Computed values

InSb, (110) film, about 12 Å thick, with N for the outermost Sb by DFT (PBE) → mean distance to the nearest neighbour 2.442 Å, height between the outermost atoms 5.987 Å, distance from a replaced site to the nearest atom of the rest of the film 2.052 Å
Be2Mn [P63/mmc], (10-10) surface, 3.6 Å film by DFT (PBEsol) (remark: doubtful) → mean distance to the nearest neighbour 2.043 Å, distance between the film's outermost nuclei 2.448 Å, shortest distance between two atoms 1.987 Å
ZrPtSi (0 1 0) [Pnma], 5.9 Å film by DFT (PBE) → mean distance to the nearest neighbour 2.548 Å, distance between the film's outermost nuclei 4.226 Å, shortest distance between two atoms 2.363 Å
InP [P63/mmc], (10-10) surface, 10.1 Å film by DFT (PBE) → mean distance to the nearest neighbour 2.753 Å, distance between the film's outermost nuclei 9.063 Å, shortest distance between two atoms 2.734 Å
Au2CuSn (1 1 0) [P4mm], 7.5 Å film by DFT (PBEsol) → mean distance to the nearest neighbour 2.697 Å, distance between the film's outermost nuclei 5.371 Å, shortest distance between two atoms 2.653 Å
CaMoO4, (001) slab, about 8 Å thick, with S for the outermost O by DFT (PBEsol) → mean distance to the nearest neighbour 1.966 Å, height between the outermost atoms 8.804 Å, distance from a replaced site to the nearest atom of the rest of the film 2.167 Å
CdO [F-43m], (110) surface, 9.0 Å film by DFT (PBEsol) → mean distance to the nearest neighbour 2.145 Å, distance between the film's outermost nuclei 7.233 Å, shortest distance between two atoms 2.081 Å
insizwaite (PtBi2), (0 0 1) surface, 10.1 Å film by DFT (PBEsol) → mean distance to the nearest neighbour 2.721 Å, distance between the film's outermost nuclei 8.200 Å, shortest distance between two atoms 2.712 Å
C3Si5 (11-20) [R3m], 6.4 Å film by DFT (PBE) → mean distance to the nearest neighbour 1.837 Å, distance between the film's outermost nuclei 6.514 Å, shortest distance between two atoms 1.362 Å
Ga4AlP5 (1 0 0) [I-4], 17.4 Å film by DFT (PBE) → mean distance to the nearest neighbour 2.380 Å, distance between the film's outermost nuclei 17.66 Å, shortest distance between two atoms 2.286 Å
MgS2 (11-20) [R-3m], 3.9 Å film by DFT (PBEsol) → mean distance to the nearest neighbour 2.207 Å, distance between the film's outermost nuclei 2.347 Å, shortest distance between two atoms 2.107 Å
Mo [Im-3m], (110) surface, 8.9 Å film by DFT (PBE) → mean distance to the nearest neighbour 2.659 Å, distance between the film's outermost nuclei 6.531 Å, shortest distance between two atoms 2.659 Å
HgZnSe2 (11-20) [P3m1], 6.2 Å film by DFT (PBEsol) → mean distance to the nearest neighbour 2.451 Å, distance between the film's outermost nuclei 4.665 Å, shortest distance between two atoms 2.378 Å
α-MgCl2 [R-3m], sheet, 3 layers by PBE+D3(BJ) → mean distance to the nearest neighbour 2.501 Å, height between the outermost atoms 14.48 Å
CaFe2PAs (1 0 0) [I4mm], 3.9 Å film by DFT (PBE) (remark: doubtful) → mean distance to the nearest neighbour 2.289 Å, distance between the film's outermost nuclei 3.630 Å, shortest distance between two atoms 2.156 Å
TiCo3, (111) slab, about 8 Å thick, with Al for the outermost Co by DFT (PBEsol) → mean distance to the nearest neighbour 2.397 Å, height between the outermost atoms 6.720 Å, distance from a replaced site to the nearest atom of the rest of the film 2.560 Å
rock salt GeC (0 0 1), 19.5 Å film by DFT (r2SCAN) → mean distance to the nearest neighbour 2.141 Å, distance between the film's outermost nuclei 17.32 Å, shortest distance between two atoms 2.119 Å
MnCoF4, (100) slab, about 10 Å thick ({110} on the underlying tetragonal axes), with Cl for the outermost F by DFT (PBEsol) → mean distance to the nearest neighbour 2.075 Å, height between the outermost atoms 10.28 Å, distance from a replaced site to the nearest atom of the rest of the film 2.354 Å
NiAs-type BiNi (10-10), 10.7 Å film by DFT (PBEsol) → mean distance to the nearest neighbour 2.596 Å, distance between the film's outermost nuclei 9.212 Å, shortest distance between two atoms 2.518 Å
SrAl2Si2 (11-20) [P-3m1], 4.2 Å film by DFT (PBEsol) → mean distance to the nearest neighbour 2.586 Å, distance between the film's outermost nuclei 2.373 Å, shortest distance between two atoms 2.449 Å
AlTaO4 [I41md], (110) surface, 4.6 Å film by DFT (r2SCAN) → mean distance to the nearest neighbour 1.835 Å, distance between the film's outermost nuclei 4.199 Å, shortest distance between two atoms 1.813 Å
In4GaSb5 (11-20) [R3m], 7.0 Å film by DFT (PBE) → mean distance to the nearest neighbour 2.813 Å, distance between the film's outermost nuclei 5.262 Å, shortest distance between two atoms 2.666 Å
LiAuCuIn (1 1 0) [F-43m], 8.8 Å film by DFT (PBEsol) → mean distance to the nearest neighbour 2.654 Å, distance between the film's outermost nuclei 8.263 Å, shortest distance between two atoms 2.598 Å
MoNbAs2 (10-10) [P-3m1], 11.5 Å film by DFT (PBEsol) → mean distance to the nearest neighbour 2.511 Å, distance between the film's outermost nuclei 10.73 Å, shortest distance between two atoms 2.411 Å